DFT (LDA) gives the (110) surface of HC2N3 (space group Cmc21) (3.9 Å film) a VBM depth below vacuum of 6.73 eV.
EV93 gives a two-dimensional crystal of TiP2S6 (space group R3) (layer number N = 1) a VBM depth below vacuum of 6.16 eV.
mBEEF predicts that the (11-20) surface of BaPbF6 (space group R-3) (3.7 Å film) has a VBM depth below vacuum of 9.71 eV.
DFT-r2SCAN gives the (11-20) face of CuGeAsS (space group R3m) (film 3.8 angstroms in thickness) a VBM depth below vacuum of 5.42 eV.
DFT-HSE06 gives a sheet of HfSnPtS6 (space group P312) (2 layers) a VBM depth below vacuum of 7.14 eV.
BEEF-vdW gives the (100) face of Al5P2As3 (space group C2) (film 17.7 angstroms in thickness) a VBM depth below vacuum of 5.23 eV.
DFT-HSE06 gives the (11-20) face of K2CuCoH6 (space group P-3m1) (film 11.1 angstroms in thickness) a VBM depth below vacuum of 4.01 eV.
DFT-HSE06 predicts that the (010) face of CdZn4Se4Te (space group Imm2) (film 4.1 angstroms in thickness) has a VBM depth below vacuum of 5.53 eV.
r2SCAN+D3(BJ) predicts that the (010) face of CdSiPAs (space group Cc) (film 12.2 angstroms in thickness) has a VBM depth below vacuum of 5.48 eV.
SCAN+rVV10 gives the (100) face of K2PtSb2 (space group Cmcm) (film 13.8 angstroms in thickness) a VBM depth below vacuum of 2.99 eV.
DFT-HSE06 predicts that the (010) surface of GaTaO4 (space group Pbcn) (17.4 Å film) has a VBM depth below vacuum of 8.05 eV.
LDA+U gives a sheet of VOF2 (space group Imm2) (2 layers) a VBM depth below vacuum of 7.87 eV.
DFT-PBEsol predicts that the (10-11) face of YScO3 (space group R-3) (film 13.6 angstroms in thickness) has a VBM depth below vacuum of 4.74 eV.
BEEF-vdW predicts that the (001) face of Ca2WO5 (space group C2) (film 10.7 angstroms in thickness) has a VBM depth below vacuum of 5.70 eV.
PBEsol+D3 gives the (0001) face of Sn (space group P6_3/mmc) (d_slab = 7.6 Å, hydrogen termination) a VBM depth below vacuum of 4.52 eV.
rVV10 predicts that a two-dimensional crystal of Hf3Zr2S2Se8 (space group Cm) (2L) has a VBM depth below vacuum of 5.78 eV.